Q: What does PBEsol on HSE06 geometries give for chromium at the aluminum position in AlN (charge -2, spin 5/2, about C3v symmetry, nucleus: Al with 4 N at 1.87 to 1.90 Å, 5.3 Å from the atom with the most spin, mean of 6 alike) (remark: the isotropic part lacks core polarization)?
A: The ²⁷Al Fermi contact coupling A_iso is 1.94 MHz and the ²⁷Al dipolar hyperfine coupling b (A_∥ = a_iso + 2b) is 0.17 MHz.

Task: estimate the r2SCAN on HSE06 geometries result for technetium at the aluminum position in α-Al2O3 in R-3c (charge +1, spin 3/2, about C3 symmetry, nucleus: Al with 6 O at 1.82 to 2.01 Å, 2.86 Å from the atom with the most spin, mean of 3 alike) (remark: the isotropic part lacks core polarization).
Answer: ²⁷Al Fermi contact coupling A_iso 5.59 MHz and ²⁷Al dipolar hyperfine coupling b (A_∥ = a_iso + 2b) 0.84 MHz

Q: What does PBEsol on HSE06 geometries give for aluminum at the gallium position next to lithium at the gallium position in monoclinic Ga2O3 (charge -1, spin 1/2, on the Ga site with 4 O at a mean 1.84 Å and the Ga site with 6 O at a mean 2.00 Å, about C1 symmetry, nucleus: Al with 6 O at 1.78 to 2.05 Å, part of the defect, 4.31 Å from the atom with the most spin) (remark: the isotropic part lacks core polarization)?
A: The ²⁷Al Fermi contact coupling A_iso is -3.94 MHz and the ²⁷Al dipolar hyperfine coupling b (A_∥ = a_iso + 2b) is 0.35 MHz.

Q: What does HSE06 give for aluminum at the silicon position next to a lithium interstitial defect in alpha-quartz SiO2 in P3221 (charge +1, spin 1/2, about C1 symmetry, nucleus: Al with 4 O at 1.67 to 1.82 Å and 1 Li at 2.58 Å, part of the defect, 1.82 Å from the atom with the most spin) (remark: HSE06, which gave the structure, may spread the hole too far; the isotropic part lacks core polarization)?
A: The ²⁷Al Fermi contact coupling A_iso is -23.9 MHz and the ²⁷Al dipolar hyperfine coupling b (A_∥ = a_iso + 2b) is 1.23 MHz.